{"compound": "Li2CrO3 (lithium chromium oxide)", "space_group": "P6122", "method": "r2SCAN+U", "magnetic moment [μB per atom]": 0.00}
{"compound": "Li2CoZrO4", "space_group": "I-4m2", "method": "r2SCAN", "magnetic moment [μB per atom]": 0.00}
{"compound": "ScCo6Ge6", "space_group": "P6/mmm", "method": "PBE", "magnetic moment [μB per atom]": 0.00}
{"compound": "stannous bromide", "space_group": "P4322", "method": "r2SCAN+rVV10", "magnetic moment [μB per atom]": 0.00}
{"compound": "FePdF5", "space_group": "P-1", "method": "r2SCAN", "magnetic moment [μB per atom]": 0.43}
{"compound": "PrMn2As3O12", "space_group": "P3", "method": "r2SCAN", "remark": "4f moments left out; the magnetic order is undecided", "magnetic moment [μB per atom]": 0.00}
{"compound": "Sc-Sn compound Sc7Sn", "space_group": "P-6m2", "method": "PBE", "magnetic moment [μB per atom]": 0.06}
{"compound": "FeOsO4 (iron osmium oxide)", "space_group": "P2/c", "method": "r2SCAN", "magnetic moment [μB per atom]": 0.33}
{"compound": "Pt2Mo-type MoNi2", "space_group": "Immm", "method": "r2SCAN", "magnetic moment [μB per atom]": 0.00}
{"compound": "Y-Ir-Pd-Sn compound Y3Ir2PdSn3", "space_group": "P-62m", "method": "r2SCAN", "magnetic moment [μB per atom]": 0.00}
{"compound": "Rb2NbVCl6 (rubidium niobium vanadium chloride)", "space_group": "P-3m1", "method": "r2SCAN+U+rVV10", "magnetic moment [μB per atom]": 0.00}
{"compound": "CaLaNi8C2 (calcium lanthanum nickel carbide)", "space_group": "P6/mmm", "method": "r2SCAN", "magnetic moment [μB per atom]": 0.00}
{"compound": "La2W3Mo2N9 (lanthanum tungsten molybdenum nitride)", "space_group": "P4/mmm", "method": "r2SCAN", "magnetic moment [μB per atom]": 0.00}
{"compound": "MgMnO2(OH)2", "space_group": "C2/m", "method": "PBE", "magnetic moment [μB per atom]": 0.00}
{"compound": "caesium zinc phosphate", "space_group": "P-3", "method": "r2SCAN", "magnetic moment [μB per atom]": 0.00}
{"compound": "Tl5ScO4", "space_group": "C2/m", "method": "r2SCAN+rVV10", "magnetic moment [μB per atom]": 0.00}
{"compound": "Cs3As11", "space_group": "C2", "method": "r2SCAN+rVV10", "magnetic moment [μB per atom]": 0.00}
{"compound": "disodium peroxide", "space_group": "P-62m", "method": "r2SCANh", "magnetic moment [μB per atom]": 0.00}
{"compound": "HgAs2O6", "space_group": "P-31m", "method": "r2SCANh", "magnetic moment [μB per atom]": 0.00}
{"compound": "caesium selenide", "space_group": "P42/mnm", "method": "rev-vdW-DF2", "magnetic moment [μB per atom]": 0.00}
{"compound": "double perovskite Ca2FeReO6", "method": "r2SCAN", "magnetic moment [μB per atom]": 0.30, "lab value": "saturation moment per atom = 0.22 μB (double perovskite, 4.2 K, at 5 T)"}
{"compound": "KNiSn", "space_group": "P4/nmm", "method": "r2SCAN", "magnetic moment [μB per atom]": 0.00}
{"compound": "Y2RuTe2 (yttrium ruthenium telluride)", "space_group": "I-42d", "method": "r2SCAN+rVV10", "magnetic moment [μB per atom]": 0.00}
{"compound": "dilithium metasilicate", "space_group": "Aem2", "method": "r2SCAN", "magnetic moment [μB per atom]": 0.00}
{"compound": "Eu3Au2Zn2Sb4 (europium gold zinc antimonide)", "space_group": "P-3m1", "method": "r2SCAN+rVV10", "remark": "the magnetic order is undecided", "magnetic moment [μB per atom]": 0.00}
{"compound": "C2N4S2", "space_group": "C2/m", "method": "r2SCAN+D4", "magnetic moment [μB per atom]": 0.00}
{"compound": "(CNCl)(CO2)2", "space_group": "P3m1", "method": "r2SCAN+D4", "magnetic moment [μB per atom]": 0.00}
{"compound": "Cs2Au2Si", "space_group": "Fd-3m", "method": "PBE", "magnetic moment [μB per atom]": 0.00}
{"compound": "NbRe2B6 (niobium rhenium boride)", "space_group": "Cmcm", "method": "r2SCAN", "magnetic moment [μB per atom]": 0.00}
{"compound": "Ce3AcTe2F8", "space_group": "Pmc21", "method": "r2SCAN+U", "remark": "the magnetic order is undecided", "magnetic moment [μB per atom]": 0.21}
{"compound": "Ca3Mg2N3I", "space_group": "R3m", "method": "PBE", "magnetic moment [μB per atom]": 0.00}
{"compound": "lithium fluoride", "space_group": "P6422", "method": "HSE06", "magnetic moment [μB per atom]": 0.00}